First-principles data

* intermetallic KMgBi (space group P4/nmm), start: r²SCAN, carriers: electrons: G₀W₀@r²SCAN, with spin-orbit coupling where it matters, averaged at 300 K, over all directions mean electron mass by G0W0 0.08 mₑ